First-principles data

Within DFT-HSE06, a Si vacancy near the interface of SiO2 on 4H-SiC(1-100) (5.5 Å into the 4H-SiC from interface 1, at a site bonded to 4 C) (remark: one site in one model; this method missed its lab check) is found to have an optical transition level for charge -1 → -2 above EV of 4H-SiC of 2.88 eV, an E_relax after vertical transition (-1 → -2) of 0.37 eV, an optical transition level for charge -2 → -1 above EV of 4H-SiC of 2.15 eV, an E_relax after vertical transition (-2 → -1) of 0.36 eV and a ΔQ between the relaxed geometries of charge states -1 and -2 of 1.0 amu^½ Å.